Computed values

compound & case & method & remark & result \\
\hline
surface reaction SiH$_{3}$F* → SiH$_{3}$* + F* on the Si-terminated IrSi(011) surface (axes b < a < c) & - & harmonic transition-state theory on RPBE//rev-vdW-DF2 & it probably has a faster way to split & log10 of the reverse rate constant in s⁻¹ at 300 °C, per site at unit coverages -4.8; log10 of the probability of reaction per surface impingement from the gas at 300 °C -9.7 \\
SiO2 on Si(001) under 1.5% biaxial tension & interstitial H (charge +1; 8.2 Å into the Si from the interface; nearest its centre are H at 0.0 Å, Si at 1.6 Å and Si at 1.6 Å) in a stack & PBEsol on HSE06 geometries & atoms' shifts narrowly missed their lab check; one small model of the interface & defect-induced initial-state Si 2p binding-energy shift averaged over 2 atoms 1.6 Å from the defect center 0.91 eV; defect-induced initial-state Si 2p binding-energy shift averaged over 2 atoms 3.0 Å from the defect center 0.37 eV; defect-induced initial-state Si 2p binding-energy shift averaged over 3 atoms 3.1 Å from the defect center 0.37 eV; defect-induced initial-state Si 2p core-level shift for one atom 3.2 Å from the defect center 0.34 eV; defect-induced initial-state Si 2p binding-energy shift averaged over 4 atoms 3.9 Å from the defect center 0.32 eV; defect-induced initial-state Si 2p binding-energy shift averaged over 3 atoms 4.0 Å from the defect center 0.32 eV \\
gaseous MoCpCl & name: chloro(cyclopentadienyl)molybdenum & binary-encounter-Bethe (BEB) theory on Hartree-Fock orbitals with an ωB97M-V threshold & not checked against measurements; Hartree-Fock's electronic state may differ from DFT's & total EI cross section (8 eV) 0.152 Å²; total EI cross section (10 eV) 0.542 Å²; total EI cross section (12 eV) 1.59 Å²; total EI cross section (15 eV) 3.86 Å²; total EI cross section (20 eV) 7.92 Å²; total EI cross section (30 eV) 13.5 Å² \\
half-Heusler MgNiSb & - & GGA-PBEsol & not checked against measurements & G/A (ballistic) across (001) 0.725 ×10¹⁵ S/m²; G/A (ballistic) across (110) 0.708 ×10¹⁵ S/m²; G/A (ballistic) across (111) 0.747 ×10¹⁵ S/m²; orientation-averaged ballistic conductance per unit area 0.728 ×10¹⁵ S/m² \\